Computed values

GGA-PBEsol gives the band of the Hf-O stretch of OH bonded to Hf and In (one mode per cell) at the reacting site after the step Hf-O-H* + InMe3 → Hf-O-InMe2* + CH4 (earlier: HfCl4 binds at O-H and loses Cl as HCl, then H2O replaces the grafted group's Cl with OH, releasing HCl (three times)) on α-cristobalite SiO2(101) with 4.9 single silanols per nm² (1.6 nm² cell) (remark: not checked against measurements; noisy force constants; the product may have lower forms; rough, from few k-points) an infrared band strength per cell, summed over the two in-plane axes of 76 km/mol.